crystal & space group & functional & result & experiment \\
\hline
CrHgO₄ & Cmcm & DFT (r2SCAN) & field gradient Vzz (Cr) -0.54 ×10²¹ V/m²; field gradient's asymmetry (Cr) 0.15; quadrupole coupling size (Cr) 1.95 MHz; highest NQR line (Cr) 0.977 MHz & - \\
Pd₄TiZr₂Sb₄ & I-42m & DFT (r2SCAN) & electron density of states mass 0.91 m_e; effective density of conduction states at 300 K 2.2e+19 per cm³; distance to the next conduction band 0.01 eV; hole mass 0.62 m_e; hole density of states mass 1.9 m_e; effective density of valence states at 300 K 6.5e+19 per cm³ & - \\
Ca2NiPtP2 & Pmc21 & DFT (r2SCAN) & mean Bader basin volume (Ca) 13.2 Å³; mean Bader basin volume (Ni) 16.6 Å³; mean Bader basin volume (Pt) 25.0 Å³; mean Bader basin volume (P) 22.0 Å³ & - \\
CoK₂O₂ & P2₁/c & hybrid DFT (HSE06) & calculated least direct gap 3.65 eV & - \\
ZnNb₃Ta₆ & P2₁/m & DFT (r2SCAN) & mean Bader charge (Ta) 0.05 e; mean Bader charge (Nb) 0.13 e; mean Bader charge (Zn) -0.70 e & - \\
SnTl₂Rb₂Br₆ & C2/m & r2SCAN+SOC & r2SCAN gap with the coupling 2.56 eV & - \\
GdCeSi₂I₂ & P3m1 & r2SCAN+rVV10 & sizes of spin moments (with spin-orbit coupling, Ce) 0.94 μB; sizes of spin moments (with spin-orbit coupling, Gd) 7.05 μB & - \\
Cs2TlYCl6 & P21/c & r2SCAN+rVV10 & formation energy -2.31 eV/atom & - \\
Zn₂Ag₂Ca & I4/mmm & DFT (r2SCAN) & resistivity times mean free path along worst axis 11.4 ×10⁻¹⁶ Ω m² & - \\
Ir₃CoK₄S₈ & R-3m & DFT (r2SCAN) & distance to the next valence band 0.15 eV & - \\
C12H24Cl2CuN4O18Sr2 & P-1 & r2SCAN+rVV10 & net magnetic moment 0.02 μB/atom & - \\
CrMgSF₅ & P-1 & r2SCAN+U & quadrupole coupling size (S) 39.2 MHz; highest NQR line (S) 20.4 MHz & - \\
ZrAgZn2 & Cmcm & DFT (r2SCAN) & field gradient Vzz (Zr) 0.87 ×10²¹ V/m²; field gradient's asymmetry (Zr) 0.62; quadrupole coupling size (Zr) 3.71 MHz; highest NQR line (Zr) 1.05 MHz; field gradient Vzz (Ag) 2.33 ×10²¹ V/m²; field gradient's asymmetry (Ag) 0.58 & - \\
Nb3Au & Cmmm & DFT (r2SCAN) & calculated band gap 0.00 eV & Nb3Au (phase not stated): band gap = 0 eV (a metal, no gap) \\
VNa₆I₈ & Fm-3m & r2SCAN+U+rVV10 & mean field temperature 0.67 K; Curie Weiss temperature -2.0 K; magnon bandwidth 0.23 meV & - \\
Mg4Ag15Ga & P4/mmm & DFT (r2SCAN) & formation energy -0.10 eV/atom & - \\
Ni₄BaAs₂ & Cmmm & DFT (r2SCAN) & width of hyperbolic range 0.00 eV; mean interband ε2 from 800 to 2500 nm 33 & - \\
C7H8N2 & I-4 & r2SCAN+rVV10 & hole mass (along c) 13 m_e & - \\
SnAsI₅ & P-1 & r2SCAN+rVV10 & field gradient Vzz (Sn) -4.09 ×10²¹ V/m²; field gradient's asymmetry (Sn) 0.35; field gradient Vzz (As) -8.29 ×10²¹ V/m²; field gradient's asymmetry (As) 0.46; quadrupole coupling size (As) 62.3 MHz; highest NQR line (As) 32.3 MHz & - \\
PaK₂Se₃ & C2/m & r2SCAN+rVV10 & largest spin moment within a sphere 0.99 μB & - \\
Pd₅SbP & P4/mmm & DFT (r2SCAN) & reflectance (450 nm) 50 %; reflectance (550 nm) 52 %; reflectance (633 nm) 52 %; reflectance (650 nm) 52 % & - \\
Zn₁₁HfMg & C2/m & DFT (r2SCAN) & resistivity times mean free path along worst axis 20.2 ×10⁻¹⁶ Ω m² & - \\
Ca13Nb3Si8O36 & P1 & DFT (r2SCAN) & distance to the next valence band of its spin 2.25 eV; distance to the valence top of the other spin 2.27 eV & - \\
Rb₁₁O₅Br & C2/m & hybrid DFT (HSE06) & calculated band gap 1.58 eV & - \\